Simulation summary

| crystal | case | method | remark | result |
|---|---|---|---|---|
| hydroxylated α-cristobalite SiO2(101) (single silanols, 4.9 OH/nm²) | band of the antisymmetric C-H stretch of CH3 bonded to C (4 modes per cell) at the reacting site after the step O-HfCl3* + iPrOH → O-HfCl2(OiPr)* + HCl (earlier: HfCl4 binds at O-H and loses Cl as HCl), 1.6 nm² supercell | r²SCAN+rVV10 | such values missed their lab check in r2SCAN+rVV10; the product may have lower forms | harmonic freq. (intensity-weighted avg.) 3105 1/cm; anharmonic wavenumber estimated from a Morse potential 2978 1/cm; harmonic wavenumber with deuterium substituted for hydrogen 2300 1/cm |
| F/Rh(100) with 0.9 F atoms nm⁻² adsorbed on the originally clean surface | reaction F(g) → F(surface), surface unit cell of 1.15 nm² | RPBE//r²SCAN+rVV10 | r2SCAN+rVV10 missed its lab check | mean energy change of the reaction on going from zero to this coverage -3.48 eV |
| amorphous Ga-Zn-O with Ga:Zn = 1:2 | O atom (bonded to 1 Ga and 2 Zn; 2.66 Å from the defect) at an O vacancy holding one H (charge +1; as H on metal; the missing O was bonded to 2 Ga and 1 Zn; nearest metals Ga at 2.1 Å, Zn at 2.3 Å, Ga at 2.4 Å, Ga at 3.0 Å and Zn at 3.2 Å) | HSE06 on r²SCAN geometries | such values missed their lab check; a learned potential made the glass; includes a lasting rearrangement of the glass | ¹⁷O quadrupolar coupling constant C_Q 5.26 MHz |
| W on Ir(111)-supported pseudomorphic bilayer Ru (one adatom) | - | transition-state theory on RPBE with r²SCAN+rVV10's prefactor | not checked against measurements; the added element's arrangement is assumed | per-path rate constant for hopping in the lowest-barrier direction at 25 °C 550 s⁻¹; per-path rate constant for hopping in the lowest-barrier direction at 100 °C 47000 s⁻¹; per-path rate constant for hopping in the lowest-barrier direction at 250 °C 7.6e+06 s⁻¹; per-path rate constant for hopping in the lowest-barrier direction at 400 °C 1.3e+08 s⁻¹ |
| dimerized silicon (100)-(2×1) whose dimers each carry one hydrogen atom and one OH group, the latter always on the same side of the row | reaction O-H* + O-GaMe2* → (O)2GaMe* + CH4 (later ligand exchange; following O-H* + GaMe3 → O-GaMe2* + CH4; the grafted Ga is bonded to one O and one OH of the surface), 1.18 nm² surface cell | transition-state theory on HSE06-D3(BJ)//r²SCAN+rVV10 | r2SCAN+rVV10 missed its lab check on barriers | log10 of the first-order rate constant for barrier crossing in 1/s at 100 °C -1.4; log10 of the first-order rate constant for barrier crossing in 1/s at 200 °C 1.6; log10 of the first-order rate constant for barrier crossing in 1/s at 300 °C 3.5; log10 of the first-order rate constant for barrier crossing in 1/s at 400 °C 4.8 |
| (2×2)-O_hcp/Ru(0001) at θ_O = 0.25 | C atom (bonded to 2 H, N and C; C-N 1.47 Å, C-C 1.52 Å) of intact adsorbed Hf(NEtMe)4, at a coverage of 0.57/nm² | RPBE ΔSCF on r²SCAN+rVV10 geometries | its lab check passed, but had no case like this | BE(C 1s) relative to the Fermi edge with single-line experimental calibration 285.40 eV |
| zinc-blende gallium monoarsenide | Pd atom occupying a Ga lattice site, charge 0, spin 3/2, about Td symmetry, nucleus: Ga with 4 As at 2.45 Å, 6.92 Å from the atom with the most spin, mean of 12 alike | PBEsol on HSE06 geometries | the ground state is unsure; the isotropic part lacks core polarization | isotropic hf interaction constant a of ⁶⁹Ga 1.31 MHz; axial hyperfine coupling constant b of ⁶⁹Ga (with A∥ = a + 2b) 0.23 MHz |
| [Mg(C6H4O2)(OH)(H2O)2]- (solvent: water) | trigonal bipyramidal, singlet, ligand bound by 2 phenolic O; ligand, in any protonation state: catecholate | ωB97M-V/SMD//B3LYP-D4 with no outer waters | - | Mg partial atomic charge (IAO) 1.65 e; q_IAO(cat) -1.84 e; partial charge on the hydroxide ligand from intrinsic atomic orbital analysis -0.90 e; average IAO charge per water ligand 0.05 e; intrinsic atomic orbital (IAO) charge of the most positive hydrogen 0.432 e |
| antipolar orthorhombic (Pbca) HfO2 with Gd on 6.25% of the cation sites and compensating vacancies on 1.56% of the O sites | clamped to the polar phase's (111) plane at +3% biaxial strain, in its own lowest orientation, one quasi-random Hf30Gd2O63 cell | GGA-PBEsol | not checked against measurements | total energy relative to the ferroelectric orthorhombic (Pca2_1) film -4.5 meV per formula unit |
| near-interface C_O in an a-Al2O3/a-InGaZnO4 stack | 0.1 Å into the a-InGaZnO4 from interface 2 | HISS | one site in one model; one charge is only metastable; the glass itself may hold the carrier; the same calculation in HSE06 missed its lab check | defect level (0/-1) above E_V of a-InGaZnO4 4.30 eV; defect level (0/-2) above E_V of a-InGaZnO4 4.13 eV; defect level (-1/-2) above E_V of a-InGaZnO4 3.96 eV |
| gaseous InH(OMe) | name: hydrido(methoxo)indium | binary-encounter-Bethe (BEB) theory on Hartree-Fock orbitals with an ωB97M-V threshold | this method missed its lab check | total electron ionization (EI) cross-section maximum 8.94 Å² |
| amorphous Ga-Zn oxide (Ga:Zn = 5:1) | O atom (bonded to 3 Ga; 3.15 Å from the defect) at an O vacancy (charge +2; the missing O was bonded to 3 Ga; nearest metals Ga at 2.1 Å, Ga at 2.6 Å, Ga at 2.7 Å, Ga at 2.9 Å and Ga at 3.8 Å) | r²SCAN | such values missed their lab check; a learned potential made the glass; includes a lasting rearrangement of the glass | ¹⁷O quadrupolar coupling constant C_Q 4.31 MHz; η_Q 0.39 |